Computed values

Q: What does vdW-DF2 give for MoF6 on p(2×1)-O/W(110), 0.5 ML O in threefold hollows (adsorbed as the whole molecule, 0.88 per square nanometre) (remark: at best metastable, as a reacted form is lower in r2SCAN+rVV10)?
A: The shortest F-W bond length between adsorbate and surface is 2.19 angstrom.

Q: What does RPBE give for atomic F adsorbed on bare WC(0001), ending in W (coverage 1.14 per nm²)?
A: The shortest F-W bond length between adsorbate and surface is 2.25 angstrom.